PBEsol run on PtMnSb, (110) surface slab, approximately 11 Å thick, with Re on the outermost Mn sites finished: average DOS within approximately ±0.2 eV of the Fermi level = 0.512 states/eV per atom, DOS spin polarization near E_F = 39.97 %, largest on-site spin moment = 3.997 μ_B